| formula | symmetry | method | result |
|---|---|---|---|
| AuCa2Sb | Cmcm, orthorhombic | r2SCAN+rVV10 | formation energy -0.87 eV/atom |
| NbCu3S4 | I-42m, tetragonal | r2SCAN+rVV10 | net magnetization 0.00 μB per atom |
| Rb3BP2 | C2/c, monoclinic | HSEsol | calculated E_g (direct) 2.54 eV; mass density 2.90 g cm⁻³; energy relative to competing phases -73 meV per atom |
| C3PO2 | P1, triclinic | r2SCAN+rVV10 | average volume per atom 11.6 Å³ per atom |
| Co4Ti3Si3 | P3m1, trigonal | DFT (r2SCAN) | average volume per atom 12.9 Å³ per atom |
| ZnFe3 | Pm-3m, cubic | DFT-PBE | calculated bandgap 0.00 eV |
| ZnLiCsCl4 | I-4, tetragonal | r2SCANh | net magnetization 0.00 μB per atom |
| KNiO | C2/m | r2SCAN+rVV10 | formation energy -0.95 eV/atom |